crystal; system; functional; remark; QTAIM (Bader) charge of the reacting Sn atom at the transition state [e]; QTAIM (Bader) charge of the reacting O atom at the transition state [e]; QTAIM (Bader) charge of the reacting Hf atom at the transition state [e]; QTAIM (Bader) charge of the reacting Cl atom at the transition state [e]
bare rutile SnO2(110); reaction HfCl4 → HfCl3* + Cl* (dissociative adsorption), 1.29 nm² simulation cell; r2SCAN+rVV10; "sensitive to the slab's thickness; the saddle may be that of another motion"; 2.52; -1.32; 2.54; -0.59